r2SCAN+rVV10 run on monoclinic Na3DyBi2Se6 in C2/m finished: formation energy = -1.2 eV/atom
r2SCAN+U run on Ba5Nd8Mn4O21 in I4/m finished: formation energy = -3.2 eV/atom
r2SCAN run on orthorhombic MgZn in Pnma finished: formation energy = -0.1 eV/atom; vs experiment: MgZn (phase not stated): formation enthalpy -0.0867 eV/atom (298 K)
r2SCAN run on orthorhombic BaSrLa4O8 in Pmc2_1 finished: formation energy = -3.4 eV/atom
r2SCAN run on W2Fe3Si in P63/mmc finished: formation energy = -0.2 eV/atom
r2SCAN run on monoclinic Cu2HfTe2Se in C2/m finished: formation energy = -0.6 eV/atom
r2SCAN+rVV10 run on monoclinic HgPuO2(TeO3)2 in C2/m finished: formation energy = -1.6 eV/atom
r2SCAN run on tetragonal La2Ni4InSi3 in P-4m2 finished: formation energy = -0.7 eV/atom
r2SCAN+U run on Ba2NiNbO6 in Fm-3m finished: formation energy = -2.7 eV/atom
r2SCAN+rVV10 run on monoclinic NaAgMnTe3 in P2_1/m finished: formation energy = -0.5 eV/atom
r2SCAN run on tetragonal MnPt6Au in P4/mmm finished: formation energy = -0.2 eV/atom
r2SCAN run on tetragonal MgSn4 in I4/mmm finished: formation energy = 0.1 eV/atom
r2SCAN run on rhombohedral RhIr2Al4 in R-3m finished: formation energy = -1.0 eV/atom
r2SCAN+rVV10 run on triclinic C9H6Br3F6N3O4S2 in P-1 finished: formation energy = -0.5 eV/atom
r2SCAN+rVV10 run on cubic Fr2KLuI6 in Fm-3m finished: formation energy = -1.7 eV/atom
r2SCAN run on monoclinic Cs2Cu3F8 in C2/m finished: formation energy = -2.2 eV/atom